Simulation summary

compound & space group & system & method & result \\
\hline
crystal of germanium grown at 400 °C with aluminum impurities at a density of 10^18 cm⁻³ & - & - & VASP (PBEsol with hybrid band edges) & log10 of the hole concentration in cm⁻³ 18.00; acceptor energy level 0.00694 eV; thermodynamic supersaturation -0.486 eV \\
ScCs$_3$ICl$_5$ & C2/c, #15 & - & HSE & theoretical minimum direct energy gap 4.49 eV \\
Hg$_2$Br$_2$ClF & Cm, #8 & (001) slab & band alignment (HSE06, as a correction to r2SCAN+rVV10) & barrier height min(Φ$_e$, Φ$_h$) from InP at the HSE06 level -0.60 eV; HSE06 conduction band offset relative to InP -0.60 eV; HSE06 valence band offset (hole barrier) from InP 2.23 eV \\
Si: silicon with 1 B added and 2 Si removed, structure 189a96 & - & - & r²SCAN & E − E$_{initial}$ -3.45 eV \\